DFT results

[PBE+D3(BJ)] Ga2TeSe, nanosheet (remark: doubtful: it includes the strain energy of another functional's geometry): alloy formation energy referenced to the corresponding GaSe and GaTe sheets = 9.196 meV/atom